DFT results

Within PET-MAD-S 1.6 (machine-learned potential), Ge3 Si1 Sn2 in P3m1, trigonal (+2% biaxial strain in the (0001) plane) is found to have a volume of 27.1 Å³/atom. Within DFT-PBEsol, Sc3InN4 in C2/m (-1% biaxial strain in the (001) plane) is found to have a hole effective mass (harmonic mean over directions) of 0.407 m_e, an E_strain of 3.487 meV per atom and an average in-plane stress (tensile positive) of -4.670 GPa. Within DFT (r2SCAN), Ge3 O8 W1 in C2, monoclinic is found to have an electron effective mass m* of 0.72 m_e. Pt1 Se4 W1 in P-3m1, trigonal was studied in rev-vdW-DF2, where its volume equals 21.4 Å³/atom.